Calculated properties

Calculations on Nd3B2N4 [No. 71] with PBEsol, Reuss's bound at 300 K yield a Reuss bulk modulus at 300 K by PBEsol of 150 GPa.